{"formula": "aqueous [Ge(H2PO4)(OH)(H2O)]", "case": "trigonal pyramidal, singlet, ligand bound by 1 phosphoryl O, protonated at phosphoryl O ×2; ligand, in any protonation state: phosphate", "xc": "ωB97M-V/SMD//B3LYP-D4 with no outer waters", "bond order (Wiberg) between Ge and the ligand phosphoryl O": 0.60, "Wiberg index W_Ge–OH": 0.75, "Ge–OH₂ bond order (Wiberg)": 0.38}